Calculated properties

Formula & Symmetry & System & Functional & Remark & Formation energy [eV] \\
\hline
PbSe & I4/mmm & neutral interstitial Li, (001) biaxial strain ε = +1%, 32-atom cell, Se-rich limit & PET-OMat-S (machine-learned potential) & - & -0.73 \\
Mg$_{2}$Zn$_{3}$S$_{4}$Se & Cm & neutral antisite Se on the S sublattice (site 2 of 4), 30-atom cell, chemical potentials of the pure elements & DFT (PBEsol) & - & 0.27 \\
Ga$_{4}$P$_{3}$As & P-4m2 & neutral antisite Ga on the P sublattice (site 2 of 2), 32-atom cell, chemical potentials of the pure elements & optB88-vdW & doubtful: it includes the strain energy of another functional's geometry & 2.13 \\
Mg3Zn5O8 & Amm2 & neutral Zn vacancy (site 3 of 3), 32-atom cell, from the pure elements & MACE-MPA-0 (machine-learned potential) & - & 4.47 \\
Ga$_{4}$TeSe$_{2}$S & P3m1 & neutral Ga self-interstitial, 32-atom cell, chemical potentials of the pure elements & PBE+D3(BJ) & doubtful & 1.14 \\
NaLiNb$_{2}$O$_{6}$ & R3 & neutral antisite Li on the Nb sublattice (site 1 of 2), 40-atom cell, chemical potentials of the pure elements & MACE-MPA-0 (machine-learned potential) & - & 11.11 \\
Ti2NO & R-3m & neutral N interstitial, 28-atom cell, from the pure elements & DFT (PBEsol) & - & 2.06 \\
WMoGeSi3 & P4mm & neutral Si-on-W antisite, 24-atom cell, from the pure elements & BLYP & doubtful: it includes the strain energy of another functional's geometry & 5.02 \\